First-principles data

Y8SiBi3Te4 (R-3m, no. 166) by DFT-PBEsol -> near-Fermi-level density of states (DOS, window half-width ≈ 0.4 eV) 0.356 states/eV per atom
Mn-Rh compound Mn3Rh (Pm-3m, no. 221), (111)-oriented surface, 4.1 Å film by DFT-HSE06 (remark: doubtful: it includes the strain energy of another functional's geometry) -> surface energy σ 2.46 J/m^2
Zr5SnGe2 (zirconium tin germanide) (Fmmm, no. 69), Ga_Sn, 1 in 4 by WC (remark: doubtful: it includes the strain energy of another functional's geometry) -> substitution energy E_sub 0.43 eV
PtPdSi (platinum palladium silicide) (Amm2, no. 38) by PET-OMAD-S (machine-learned potential) (remark: without LO-TO splitting) -> top zone-centre optical mode 384 cm^-1
GaAl4P4As(010) surface (Cm, no. 8), 3.9 Å film by DFT-PBEsol -> surface energy σ 0.75 J/m^2
CdGaSbSe(11-20) surface (R3m, no. 160), 15.1 Å film by DFT-PBEsol -> calculated VBM–CBM gap 0.82 eV
monoclinic Sr2ScSbO6(010) surface, 11.4 Å film by HSE12s -> conduction band minimum below the vacuum level 3.04 eV
CaTiF6 (calcium titanium fluoride) (C2/m, no. 12), Lu_Ca, 1 in 4 by MACE-MPA-0 (machine-learned potential) -> substitution energy E_sub -1.65 eV
Y2PtSi (yttrium platinum silicide) (P21/m, no. 11) by DFT-r2SCAN -> lattice constant a 5.769 angstrom, unit cell dimension b 4.227 angstrom, lattice parameter c 7.886 angstrom, crystal density 7.392 g/cm³, mean nearest-neighbor separation 2.796 angstrom, ∠(a, c) of the conventional cell 110.5 °
Zr6MnSnPb (P-6) by optPBE-vdW -> near-Fermi-level density of states (DOS, window half-width ≈ 0.4 eV) 1.087 states/eV per atom, Zr6MnSn2–Zr6MnPb2 mixing energy (P-62m endmembers as reference) -0.253 meV per atom
Y2CuZnAs2O2 (P-4m2, no. 115), neutral V_As, 32-atom cell, from the pure elements by DFT-HSE06 (remark: doubtful: it includes the strain energy of another functional's geometry) -> E_form 1.30 eV
SrMg2CrN4 (strontium magnesium chromium nitride) (Pmn21, no. 31) by DFT-r2SCAN (remark: doubtful) -> electron effective mass m* 2.47 mₑ
U2RhC2 (uranium rhodium carbide) (I4/mmm, no. 139) by optB86b-vdW -> net spin moment 0.33 μB per atom
Ga4Al3P7 (gallium aluminum phosphide) (I-4m2, no. 119) by DFT-r2SCAN -> lattice constant a 3.865 angstrom, lattice parameter c 38.22 angstrom
Cd4Hg3S6Se (Cm, no. 8), Ga_Cd (site 4 of 4), 25% Ga by DFT-HSE06 -> calculated largest gap near EF 0.762 eV, calculated electronic gap between occupied and empty levels 0.000 eV
Mg3Si2 (P43212), (100) surface, 7.8 Å film by DFT (LDA) (remark: doubtful: it includes the strain energy of another functional's geometry) -> surface energy σ 0.77 J/m^2
TiMn3Ir2Al2 (P-4m2) by TASK (remark: doubtful) -> near-Fermi-level density of states (DOS, window half-width ≈ 0.4 eV) 0.572 states/eV per atom, spin polarization P close to the Fermi level -35.36 %, largest local spin magnetic moment μ_spin 3.802 Bohr magnetons
zinc-blende LiCl(110) surface, 7.7 Å film by LAK (remark: doubtful: it includes the strain energy of another functional's geometry) -> surface energy σ 0.32 J/m^2
Pt4InP (P4/mmm), neutral Pt vacancy, 24-atom cell by DFT-r2SCAN -> near-Fermi-level density of states (DOS, window half-width ≈ 0.4 eV) 0.325 states/eV per atom
WTi2VC4 (tungsten titanium vanadium carbide) (R3m, no. 160), (11-20)-oriented surface, 6.0 Å film by DFT-PBEsol -> near-Fermi-level density of states (DOS, window half-width ≈ 0.2 eV) 0.485 states/eV per atom
Au-In-Bi compound AuInBi (P3m1, no. 156), neutral Au_i, 36-atom cell by DFT (LDA) -> near-Fermi-level density of states (DOS, window half-width ≈ 0.4 eV) 0.394 states/eV per atom
Ta-Sn compound Ta8Sn (I4/mmm, no. 139) by DFT-HSE06 -> calculated VBM–CBM gap 0.00 eV
Nb-Au compound NbAu2 (Cmcm, no. 63), (001)-oriented surface, 9.6 Å film by DFT-r2SCAN (remark: doubtful: the cells may differ in a second way, such as a distortion that only some of them made, so their differences needn't come from the stated change) -> workfunction 4.84 eV
BaMg6Ag4 (P-6m2) by DFT (LDA) -> near-Fermi-level density of states (DOS, window half-width ≈ 0.4 eV) 0.534 states/eV per atom
Hf4TiS4Se6 (P3m1, no. 156), neutral V_Hf (site 3 of 4), 45-atom cell by HSE06+D3(BJ) -> calculated largest gap near EF 0.581 eV, calculated electronic gap between occupied and empty levels 0.581 eV
L12 Ni3Ge (Pm-3m), (311) surface, 4.3 Å film by WC -> workfunction 4.62 eV
HfZr2CN2(110) surface (I4/mmm, no. 139), 4.6 Å film by DFT-PBEsol -> workfunction 2.57 eV
ordered Hf0.5Zr0.5N(010) surface (C2/m, no. 12), 6.3 Å film by DFT-PBEsol -> near-Fermi-level density of states (DOS, window half-width ≈ 0.2 eV) 0.636 states/eV per atom
VCo2Ge (I4/mmm) by DFT-HSE06 (remark: doubtful: this method may have relaxed the cell to another structure than the given one) -> near-Fermi-level density of states (DOS, window half-width ≈ 0.4 eV) 0.180 states/eV per atom, spin polarization P close to the Fermi level 98.50 %, largest local spin magnetic moment μ_spin 1.409 Bohr magnetons
BeZnTe2 (I-42d), (110) surface, 6.2 Å film by DFT-PBEsol -> conduction band minimum below the vacuum level 4.04 eV
Ti-Mn-Rh-Co compound TiMnRhCo (F-43m, no. 216) by DFT-PBEsol -> mean atomic volume 13.1 Å3/atom
Ta2WSe2Te4 (P3m1), neutral Ta vacancy (site 1 of 2), 36-atom cell, from the pure elements by DFT-HSE06 (remark: doubtful: it includes the strain energy of another functional's geometry) -> E_form 2.01 eV